Computed values

K2Mg3Ga3 (space group R3m), +3.38% shear strain between [11-20] and [1-100]
functional: PET-OMat-S (machine-learned potential)
energy difference ΔE with respect to the unstrained lattice: 0.472 meV per atom
shear stress τ: 0.187 GPa

CaCoCl5 (space group C2/c)
functional: PBEsol
⟨d⟩ from the Co site to its 6 NNs: 2.247 angstrom

Sc2GeSi (space group Amm2), +0.5% biaxial strain in the (001) plane
functional: PBEsol
near-Fermi-level density of states (DOS, window half-width ≈ 0.2 eV): 0.507 states/eV per atom
mean Fermi speed: 4.418 10⁵ m/s
energy difference ΔE with respect to the unstrained lattice: 0.644 meV per atom
avg. in-plane stress (+ = tension): 1.275 GPa

Cs2AuBiBr6 (space group P4/mmm)
functional: SevenNet-l3i5 (machine-learned potential)
Voigt–Reuss–Hill shear modulus: 6.71 GPa
VRH Young's modulus: 18.00 GPa
c11: 47.84 GPa
c12: 13.93 GPa
c13: 13.24 GPa
c33: 16.98 GPa

SrSnO3 (space group P4/mbm)
functional: PBEsol
average electron effective mass: 0.25 m_0

ZrVC2 (space group P4/mmm)
functional: PW91
near-Fermi-level density of states (DOS, window half-width ≈ 0.2 eV): 0.496 states/eV per atom
mean Fermi speed: 3.876 10⁵ m/s

Y3GaN4 (space group P3m1), at 8 GPa
functional: GW (G₀W₀@PBE)
theoretical minimum direct band gap: 1.435 eV

GaAlO3 (space group P2_1), +1.5% uniaxial strain along [100], other dimensions held
functional: GLLB-SC
average electron effective mass: 0.47 m_0